First-principles data

* beta-silicon nitride, Se<sub>N</sub>, N site at Wyckoff position 2c (3-fold axis), q = -1: r2SCAN meta-GGA distance from Se to Si (the nearest Si) 2.14 Å, stretching force constant between Se and Si (the nearest Si) 16.7 eV/Å², distance from Se to Si (the 2nd nearest Si) 2.16 Å, stretching force constant between Se and Si (the 2nd nearest Si) 15.5 eV/Å², distance from Se to Si (the 3rd nearest Si) 3.06 Å, stretching force constant between Se and Si (the 3rd nearest Si) 1.5 eV/Å²
* hydroxylated monoclinic HfO2(001), with 7.6 bridging OH per nm², after adding 7.6 HF per nm², one impact of a neutral 50 eV Ar atom, incident along the normal, aimed at a point 0.1 Å from the highest Hf atom, on a line that passes 0.70 Å from F at the top and 1.99 Å from H at the top, slab at 0 K: r2SCAN molecular dynamics (remark: not checked against measurements; one trajectory, not a mean) exit angle of the reflected Ar (from the normal) 24 degrees, scattering angle of the reflected Ar (from its incident direction) 156 degrees, exit angle of the HF ejected from the front (from the normal) 23 degrees, exit angle of the H2O ejected from the front (from the normal) 43 degrees